We ran r2SCAN+rVV10 shifted to the HSE06 gap on SrIn$_2$Se$_2$S$_2$ (Cccm, orthorhombic) and found that its refractive index at long wavelengths is 2.40, its electronic permittivity is 5.78, its refractive index at 589 nm is 2.56, its birefringence at long wavelengths is 0.252, its birefringence at 589 nm is 0.306 and its Abbe number is 11.

We ran r2SCAN+rVV10 on SrYCuTe2Se (Cmcm) and found that its hole mass (along a) is 0.39 m_e, its hole mass (along b) is 0.70 m_e and its hole mass (along c) is 0.98 m_e.

When SrAu$_2$O$_2$ (I4$_1$/amd, tetragonal) is calculated with r2SCAN shifted to the HSE06 gap, the refractive index at long wavelengths is 2.49, the electronic permittivity is 6.21, the refractive index at 589 nm is 2.74, the birefringence at long wavelengths is 0.040, the birefringence at 589 nm is 0.134 and the onset of direct absorption at 1 per μm is 2.26 eV.

We ran DFT (r2SCAN) on TiNbAs (Pnma) and found that its plasma frequency is 3.06 eV, its rms Fermi velocity is 3.49 ×10⁵ m/s, its resistivity times mean free path is 19.6 ×10⁻¹⁶ Ω m², its lowest plasma frequency is 2.70 eV, its highest plasma frequency is 3.30 eV and its resistivity times mean free path along best axis is 17.1 ×10⁻¹⁶ Ω m².

We ran DFT (r2SCAN) on V$_4$Mn$_5$Al (P4/mmm, tetragonal) and found that its field gradient Vzz (Al) is -1.03 ×10²¹ V/m², its field gradient's asymmetry (Al) is 0.00, its quadrupole coupling size (Al) is 3.67 MHz and its highest NQR line (Al) is 1.10 MHz.

When Ti$_2$MoGa$_3$ (Cmmm, orthorhombic) is calculated with DFT (r2SCAN), the mean Bader charge (Ti) is 1.17 e, the mean Bader charge (Mo) is -0.33 e and the mean Bader charge (Ga) is -0.67 e.

When Sr$_2$LaNi$_4$Ga$_2$ (C2/m, monoclinic) is calculated with DFT (r2SCAN), the mean Bader charge (Sr) is 1.24 e, the mean Bader charge (La) is 1.38 e, the mean Bader charge (Ni) is -0.79 e and the mean Bader charge (Ga) is -0.35 e.

We ran DFT (r2SCAN) on RuTeSe (P2$_1$3, cubic) and found that its bulk modulus is 131 GPa.